Relaxed structures from a DFT study of these cases:
- a Si dangling bond (backed by two Si and one O) with added Br near the interface of HfO2/SiO2 on Si(001)
- a Si dangling bond (backed by two Si and one O) near the interface of HfO2/SiO2 on Si(001)

They can include metastable forms and reference structures, such as a clean host or a free molecule. Learned potentials proposed many of the starting structures, and made any amorphous part.

A periodic cell (BrH3Hf33O130Si122), relaxed in r2SCAN:
289
Lattice="10.8885 0 0 0 10.8885 0 1.0762 -0.3654 37.9438" pbc="T T T"
O 2.925 8.191 0.026
O 2.865 2.721 0.121
O 8.302 8.109 0.181
Si 4.034 3.856 0.274
Si 9.449 9.261 0.252
Si 1.596 1.734 0.382
Si 1.916 6.962 0.395
Si 4.062 9.279 0.408
Si 7.206 6.949 0.473
Si 7.533 1.818 0.559
Si 9.202 3.584 0.604
Si 0.201 8.119 1.549
Si 2.835 0.037 1.55
Si 5.677 2.775 1.632
Si 8.473 0.012 1.697
Si 3.007 5.422 1.729
Si 5.63 8.148 1.733
Si 0.11 2.741 1.845
Si 8.308 5.376 1.793
Si 4.272 1.357 2.942
Si 9.763 6.78 3.012
Si 1.537 9.51 2.961
Si 7.021 9.557 3.025
Si 1.554 4.123 3.081
Si 6.924 4.089 3.148
Si 4.326 6.775 3.123
Si 9.782 1.274 3.179
Si 5.621 0.01 4.365
Si 2.929 2.704 4.367
Si 8.349 2.69 4.427
Si 0.207 5.47 4.438
Si 2.906 8.175 4.372
Si 8.384 8.155 4.367
Si 5.638 5.445 4.527
Si 0.263 10.815 4.469
Si 1.603 1.347 5.78
Si 6.977 1.345 5.766
Si 4.247 4.056 5.793
Si 9.727 4.073 5.771
Si 1.564 6.83 5.773
Si 7.045 6.82 5.801
Si 4.279 9.528 5.752
Si 9.734 9.483 5.78
Si 8.361 -0.018 7.101
Si 0.211 2.71 7.124
Si 5.635 2.711 7.13
Si 2.907 5.453 7.124
Si 5.653 8.177 7.132
Si 2.947 -0.001 7.155
Si 8.386 5.434 7.157
Si 11.088 8.143 7.154
Si 9.712 1.345 8.47
Si 4.311 1.363 8.518
Si 1.558 4.099 8.485
Si 6.994 4.066 8.493
Si 4.288 6.793 8.487
Si 9.739 6.792 8.531
Si 1.564 9.511 8.494
Si 7.025 9.532 8.496
Si 11.053 -0.035 9.825
Si 8.345 2.693 9.848
Si 2.953 2.77 9.832
Si 5.692 0.011 9.864
Si 5.645 5.432 9.858
Si 11.094 5.428 9.88
Si 2.945 8.164 9.853
Si 8.364 8.163 9.874
Si 1.559 1.367 11.071
Si 9.68 4.071 11.194
Si 1.58 6.807 11.217
Si 6.985 6.802 11.222
Si 4.35 9.523 11.194
Si 7.024 1.346 11.286
Si 4.314 4.092 11.271
Si 9.703 9.523 11.266
Si 2.964 0.074 12.403
Si 11.059 2.644 12.432
Si 8.336 5.448 12.578
Si 2.962 5.503 12.605
Si 5.677 8.171 12.63
Si 11.108 8.162 12.58
Si 8.328 -0.05 12.697
Si 5.676 2.718 12.659
Si 1.526 4.03 13.711
Si 1.666 9.597 13.751
Si 4.277 1.301 13.934
Si 9.784 1.314 13.93
Si 9.731 6.804 13.935
Si 7.009 4.109 14.037
Si 4.25 6.91 14.049
Si 6.999 9.472 14.157
Si 2.623 2.51 15.069
Si 10.938 5.173 15.075
Si 0.557 0.177 15.171
Si 8.729 2.957 15.195
Si 3.276 8.765 15.228
Si 5.093 10.39 15.245
Si 5.846 5.76 15.315
Si 8.24 7.838 15.463
O 1.567 1.384 15.616
O 9.845 4.074 15.682
O 7.059 6.755 15.77
H 0.844 5.801 16.154
O 3.055 3.333 16.403
O 8.185 2.178 16.526
H 5.368 -0.066 16.646
O 11.197 10.243 16.572
O 5.096 5.42 16.722
O 2.49 8.65 16.697
O 8.911 8.099 16.949
Si 1.284 9.361 17.546
O 6.486 3.576 17.868
Si 7.86 2.729 18.013
Si 2.592 3.384 17.954
O 10.027 5.916 17.983
O 1.07 3.983 18.078
Si 5.312 4.659 18.123
Si 9.785 7.506 18.194
O 11.224 8.243 18.231
O 9.228 3.476 18.507
O 2.681 1.897 18.557
O 3.83 4.208 18.637
Si 10.503 4.503 18.646
O 1.961 10.263 18.706
O 7.424 1.533 18.984
O 5.945 5.584 19.292
Si 2.07 0.771 19.526
O 9.003 7.748 19.624
O 0.572 1.3 19.89
O 6.667 10.092 19.986
O 10.729 4.765 20.215
Si 7.531 0.567 20.26
O 9.13 0.285 20.426
Si 6.39 5.208 20.806
O 2.937 0.602 20.875
Si 10.391 1.057 21.052
O 7.835 4.552 21.076
Si 9.202 8.011 21.218
Hf 6.001 8.822 21.319
O 5.29 4.175 21.44
O 6.387 6.683 21.505
O 10.374 8.974 21.571
O 7.086 1.226 21.657
O 3.258 5.779 21.66
Hf 9.723 4.488 21.825
O 10.033 2.441 21.895
O 4.147 8.255 21.869
O 9.329 6.603 22.076
O 1.551 7.716 22.148
O 7.865 8.592 22.05
O 2.856 3.164 22.168
Si 3.893 4.388 22.192
O 11.038 0.301 22.334
Si 3.016 7.208 22.364
O 5.392 10.302 22.58
Hf 3.155 1.056 22.788
O 11.296 4.836 23.141
Hf 0.694 9.256 23.117
Hf 7.588 6.662 23.329
O 2.585 9.978 23.285
Hf 6.583 0.871 23.543
O 4.909 1.983 23.584
O 1.593 1.834 23.729
O 3.843 4.626 23.849
O 6.474 5.035 23.815
O 8.864 4.889 23.946
Hf 10.438 1.562 23.956
O 8.412 2.007 24.006
O 3.351 7.233 24.04
O 5.883 7.644 24.028
Hf 4.439 9.219 24.126
Hf 1.849 3.85 24.169
Hf 10.433 6.057 24.729
O 11.464 7.853 24.655
O 10.638 10.624 24.731
O 8.733 7.478 24.783
O 6.221 10.17 24.898
Hf 7.506 3.632 25.008
Hf 5.044 5.951 24.978
O 3.719 0.36 25.053
O 11.004 3.096 25.254
O 6.585 1.697 25.548
O 1.383 5.505 25.46
Hf 4.547 2.224 25.72
O 2.721 3.033 25.894
O 5.591 4.038 25.926
Hf 2.158 7.342 26.003
O 3.719 8.796 26.027
O 6.701 6.301 26.318
O 3.763 6.051 26.5
O 8.604 9.797 26.519
O 9.794 6.022 26.603
Hf 6.818 -0.222 26.763
O 1.46 0.799 26.845
Hf 8.301 7.614 26.78
Hf 10.524 10.443 26.785
O 8 3.786 26.899
O 1.286 9.145 26.862
Hf 3.024 10.498 26.901
O 9.929 1.477 27.029
Hf 0.945 2.739 27.154
O 4.696 0.913 27.349
O 6.501 8.84 27.564
Hf 6.514 4.944 27.888
O 9.98 7.975 28.01
O 1.944 6.927 28.061
O 7.271 1.159 28.192
O 10.396 3.941 28.194
O 2.248 3.82 28.31
Hf 8.881 2.523 28.369
O 4.91 3.693 28.451
Hf 3.384 5.501 28.483
O 8.029 6.201 28.541
Hf 9.963 5.884 28.743
O 5.229 6.416 28.843
O 2.784 9.737 28.861
O 10.628 10.36 28.87
Hf 0.843 8.54 28.971
Hf 5.602 1.904 29.203
O 0.938 1.895 29.336
O 7.306 3.5 29.396
Hf 5.768 8.354 29.399
O 5.412 10.509 29.658
O 3.734 1.53 29.894
O 11.074 6.971 30.107
Hf 2.368 3 30.19
O 9.292 1.916 30.263
O 2.91 5.149 30.37
O 7.385 8.232 30.375
Hf 3.607 10.381 30.522
Hf 10.91 0.522 30.575
O 9.544 4.705 30.721
O 4.415 8.501 30.908
O 0.941 9.393 30.878
O 5.857 2.535 31.232
Hf 7.936 3.282 31.383
O 1.953 0.887 31.597
O 1.063 3.724 31.633
Si 10.588 4.543 31.935
Si 7.718 8.434 31.943
O 3.509 3.415 32.056
O 7.072 4.963 32.061
Hf 11.174 7.905 32.135
O 9.183 7.876 32.198
O 9.891 0.119 32.261
O 2.404 7.252 32.266
O 7.471 9.982 32.318
Hf 2.525 5.223 32.446
Si 4.836 2.634 32.505
O 7.819 1.74 32.608
O 11.246 5.851 32.602
O 3.212 9.87 32.709
O 6.513 7.619 32.765
Si 8.421 0.282 32.909
O 4.265 1.152 32.881
O 4.724 5.98 32.944
Si 2.752 0.51 32.988
O 9.77 3.631 33.038
Hf 4.055 7.99 32.996
Si 6.376 5.967 33.086
O 5.437 3.36 33.836
O 11.196 8.74 33.934
O 1.921 0.817 34.301
O 2.417 5.199 34.408
O 8.29 0.121 34.534
O 7.184 5.845 34.499
Si 9.998 3.487 34.699
O 3.382 7.606 34.833
O 11.517 2.927 35.052
O 8.797 2.573 35.225
O 9.66 4.962 35.249
O 9.235 7.499 35.236
O 3.494 2.567 35.322
Si 1.959 1.995 35.424
Si 5.119 2.843 35.366
Si 2.406 6.44 35.442
Si 10.74 8.152 35.357
Si 7.837 1.3 35.542
O 6.231 1.646 35.513
Si 8.483 6.08 35.456
O 11.791 6.979 35.728
Br 6.078 9.372 36.371
O 5.42 3.845 36.621
O 10.801 9.227 36.607
O 1.851 1.299 36.886
O 2.809 5.845 36.907
O 8.221 0.851 37.033
O 7.876 5.966 36.96
H 10.749 3.641 37.213

A periodic cell (BrH3Hf33O130Si122), relaxed in HSE06:
289
Lattice="10.8885 0 0 0 10.8885 0 1.0762 -0.3654 37.9438" pbc="T T T"
O 2.917 8.197 0.072
O 2.864 2.703 0.155
O 8.3 8.1 0.217
Si 4.028 3.838 0.295
Si 9.447 9.247 0.273
Si 1.595 1.717 0.405
Si 1.914 6.96 0.41
Si 4.056 9.28 0.445
Si 7.201 6.942 0.493
Si 7.525 1.807 0.587
Si 9.19 3.568 0.64
Si 2.828 0.032 1.585
Si 0.196 8.109 1.568
Si 8.467 -0.002 1.714
Si 5.669 2.764 1.657
Si 2.999 5.411 1.739
Si 8.298 5.368 1.815
Si 5.626 8.139 1.754
Si 0.106 2.727 1.863
Si 4.266 1.35 2.966
Si 9.757 6.771 3.026
Si 1.528 9.499 2.98
Si 7.017 9.547 3.042
Si 1.549 4.114 3.093
Si 4.319 6.762 3.135
Si 9.775 1.26 3.193
Si 6.915 4.081 3.165
Si 5.616 0 4.378
Si 2.922 2.698 4.38
Si 8.343 2.68 4.434
Si 0.201 5.46 4.447
Si 8.379 8.145 4.379
Si 2.901 8.164 4.381
Si 5.629 5.436 4.541
Si 0.256 10.804 4.484
Si 1.596 1.339 5.788
Si 6.972 1.337 5.773
Si 4.239 4.047 5.803
Si 9.72 4.063 5.776
Si 1.557 6.82 5.778
Si 7.038 6.812 5.808
Si 4.273 9.518 5.758
Si 9.727 9.473 5.79
Si 8.355 -0.025 7.104
Si 0.204 2.701 7.126
Si 5.629 2.702 7.133
Si 2.899 5.446 7.128
Si 5.647 8.169 7.135
Si 2.942 -0.01 7.157
Si 8.38 5.425 7.159
Si 11.083 8.133 7.157
Si 9.706 1.338 8.469
Si 4.305 1.354 8.518
Si 1.551 4.092 8.483
Si 6.988 4.058 8.491
Si 4.281 6.786 8.485
Si 9.733 6.783 8.53
Si 1.559 9.503 8.492
Si 7.019 9.525 8.494
Si 11.047 -0.043 9.818
Si 8.338 2.686 9.843
Si 2.946 2.764 9.826
Si 2.941 8.158 9.849
Si 5.687 0.003 9.86
Si 5.638 5.424 9.85
Si 11.089 5.421 9.876
Si 8.358 8.156 9.867
Si 1.552 1.359 11.059
Si 9.674 4.064 11.185
Si 1.575 6.801 11.208
Si 6.978 6.796 11.209
Si 4.345 9.515 11.187
Si 7.018 1.339 11.278
Si 4.307 4.086 11.261
Si 9.697 9.517 11.255
Si 2.96 0.069 12.388
Si 11.052 2.635 12.418
Si 5.668 2.712 12.644
Si 8.33 5.445 12.56
Si 2.959 5.5 12.592
Si 5.673 8.163 12.618
Si 11.102 8.156 12.565
Si 8.322 -0.059 12.682
Si 1.522 4.025 13.689
Si 1.661 9.591 13.731
Si 4.27 1.296 13.916
Si 9.776 1.306 13.913
Si 9.722 6.8 13.915
Si 7.003 4.107 14.012
Si 4.248 6.905 14.037
Si 6.996 9.461 14.138
Si 2.615 2.507 15.049
Si 10.926 5.164 15.046
Si 0.554 0.172 15.146
Si 8.716 2.952 15.169
Si 3.275 8.763 15.204
Si 5.09 10.383 15.216
Si 5.848 5.755 15.3
Si 8.237 7.833 15.449
O 1.558 1.381 15.58
O 9.831 4.069 15.642
O 7.057 6.753 15.747
H 0.822 5.785 16.134
O 3.034 3.325 16.387
O 8.168 2.186 16.503
O 11.204 10.245 16.549
H 5.367 -0.077 16.616
O 5.113 5.401 16.708
O 2.496 8.658 16.675
O 8.909 8.091 16.934
Si 1.29 9.366 17.523
Si 2.578 3.386 17.937
O 6.471 3.55 17.88
Si 7.857 2.723 17.995
O 10.036 5.925 17.98
O 1.063 3.993 18.068
Si 5.309 4.646 18.113
Si 9.79 7.514 18.18
O 11.228 8.251 18.204
O 2.656 1.905 18.55
O 9.217 3.489 18.473
O 3.821 4.206 18.611
Si 10.495 4.506 18.634
O 1.963 10.268 18.684
O 7.455 1.517 18.965
O 5.937 5.567 19.286
Si 2.058 0.77 19.512
O 9.021 7.763 19.614
O 11.445 1.276 19.884
O 6.659 10.094 19.974
O 10.706 4.745 20.205
Si 7.527 0.563 20.251
O 9.12 0.274 20.443
Si 6.375 5.203 20.804
O 2.926 0.613 20.859
Si 10.384 1.048 21.053
O 7.816 4.551 21.087
Si 9.198 8.004 21.212
Hf 5.993 8.817 21.3
O 5.271 4.183 21.441
O 6.37 6.679 21.495
O 7.068 1.226 21.64
O 10.358 8.963 21.604
O 3.245 5.788 21.671
Hf 9.709 4.483 21.822
O 10.03 2.433 21.892
O 4.146 8.256 21.872
O 7.852 8.574 22.029
O 9.314 6.593 22.06
O 2.846 3.177 22.175
Si 3.881 4.398 22.199
O 1.554 7.731 22.152
O 11.034 0.299 22.334
Si 3.014 7.218 22.371
O 5.412 10.282 22.58
Hf 3.133 1.064 22.772
O 11.272 4.828 23.146
Hf 0.695 9.261 23.126
Hf 7.576 6.66 23.319
O 2.591 9.988 23.28
Hf 6.576 0.872 23.529
O 4.888 1.962 23.574
O 1.581 1.845 23.717
O 6.467 5.037 23.825
Hf 10.433 1.569 23.95
O 3.835 4.631 23.851
O 8.851 4.892 23.942
O 8.403 2.011 24.003
O 3.348 7.243 24.042
O 5.878 7.637 24.036
Hf 4.44 9.223 24.129
Hf 1.839 3.856 24.176
Hf 10.421 6.06 24.727
O 11.457 7.857 24.659
O 10.638 10.639 24.735
O 8.723 7.465 24.778
O 6.216 10.18 24.899
Hf 7.495 3.635 25.014
Hf 5.04 5.948 24.989
O 3.71 0.356 25.068
O 11.003 3.089 25.258
O 6.572 1.705 25.528
O 1.372 5.512 25.451
Hf 4.535 2.215 25.707
O 2.711 3.032 25.89
O 5.581 4.036 25.931
Hf 2.152 7.344 26.008
O 3.707 8.8 26.026
O 6.694 6.299 26.328
O 3.752 6.056 26.505
O 8.607 9.794 26.52
O 9.786 6.026 26.603
Hf 6.824 -0.22 26.761
Hf 8.3 7.608 26.781
Hf 10.527 10.454 26.789
O 1.459 0.798 26.858
O 7.984 3.784 26.908
O 1.282 9.148 26.872
Hf 3.021 10.496 26.913
O 9.931 1.482 27.045
Hf 0.939 2.737 27.161
O 4.692 0.925 27.348
O 6.508 8.851 27.572
Hf 6.511 4.948 27.898
O 9.977 7.963 28.016
O 1.938 6.926 28.063
O 7.261 1.167 28.184
O 10.388 3.943 28.198
O 2.245 3.816 28.316
Hf 8.874 2.528 28.376
O 4.91 3.708 28.472
Hf 3.38 5.5 28.489
O 8.027 6.204 28.543
Hf 9.961 5.889 28.744
O 5.219 6.428 28.847
O 2.781 9.736 28.874
O 10.627 10.355 28.869
Hf 0.836 8.539 28.975
Hf 5.597 1.908 29.206
O 0.933 1.897 29.354
O 7.301 3.496 29.408
Hf 5.771 8.364 29.406
O 5.404 10.511 29.654
O 3.734 1.533 29.902
O 11.068 6.97 30.11
Hf 2.366 3.003 30.198
O 9.278 1.905 30.262
O 2.9 5.142 30.372
O 7.382 8.247 30.389
Hf 3.609 10.388 30.53
Hf 10.902 0.518 30.578
O 9.549 4.683 30.749
O 4.425 8.515 30.919
O 0.92 9.389 30.881
O 5.86 2.524 31.246
Hf 7.935 3.276 31.394
O 1.952 0.875 31.605
O 1.074 3.721 31.651
Si 10.597 4.531 31.957
Si 7.725 8.438 31.953
O 3.519 3.422 32.054
O 7.077 4.953 32.087
Hf 11.174 7.898 32.143
O 9.187 7.879 32.199
O 9.893 0.126 32.27
O 2.413 7.25 32.271
O 7.482 9.982 32.34
Si 4.834 2.63 32.512
Hf 2.531 5.223 32.453
O 7.831 1.74 32.622
O 11.258 5.847 32.602
O 3.216 9.871 32.714
O 6.527 7.617 32.774
Si 8.43 0.284 32.926
O 4.254 1.153 32.883
Si 2.747 0.506 32.996
O 4.741 5.989 32.959
Hf 4.062 7.989 33
O 9.799 3.627 33.074
Si 6.39 5.969 33.102
O 5.424 3.346 33.852
O 11.189 8.725 33.947
O 1.922 0.815 34.31
O 2.43 5.212 34.414
O 8.3 0.123 34.549
O 7.196 5.849 34.514
Si 10.015 3.479 34.73
O 3.394 7.615 34.837
O 11.531 2.919 35.092
O 8.819 2.56 35.246
O 3.501 2.542 35.346
O 9.66 4.949 35.282
O 9.249 7.483 35.261
Si 1.966 1.977 35.448
Si 5.121 2.826 35.382
Si 2.423 6.449 35.448
Si 10.748 8.143 35.375
O 6.246 1.644 35.518
Si 8.489 6.072 35.48
Si 7.849 1.298 35.559
O 11.81 6.982 35.739
Br 6.051 9.394 36.416
O 5.417 3.818 36.645
O 10.802 9.209 36.63
O 1.863 1.273 36.904
O 2.826 5.861 36.914
O 7.875 5.966 36.979
O 8.217 0.858 37.056
H 10.728 3.619 37.245
